First-principles data

1. TiNbPtSi3 [No. 38]: optB88-vdW near-Fermi-level density of states (DOS, window half-width ≈ 0.2 eV) 0.495 states/eV per atom
2. MgNbFe2 [No. 225]: AM05 net magnetization 0.2 μB/atom
3. HfIr5Sn4 [P4/mmm]: hybrid DFT (HSE06) (remark: doubtful) near-Fermi-level density of states (DOS, window half-width ≈ 0.2 eV) 0.342 states/eV per atom
4. TaTiIr10 [No. 47], (001) biaxial strain, ε = -1%: DFT (PBEsol) near-Fermi-level density of states (DOS, window half-width ≈ 0.4 eV) 0.737 states/eV per atom, energy relative to the unstrained structure 5.823 meV per atom, average in-plane stress (tensile positive) -6.370 GPa